First-principles data

According to HSE06, the Al_In-Mo_In associate in bixbyite In2O3 (Ia-3) (charge +2, spin 1/2, on the In site with 6 O at a mean 2.18 Å and the In site with 6 O at a mean 2.19 Å, about C1 symmetry, nucleus: In with 6 O at 2.11 to 2.28 Å, 3.38 Å from the atom with the most spin) (remark: the isotropic part lacks core polarization) has an isotropic hyperfine coupling constant a_iso for ¹¹⁵In of 215 MHz and a b(¹¹⁵In) (A∥ = a + 2b) of 5.26 MHz.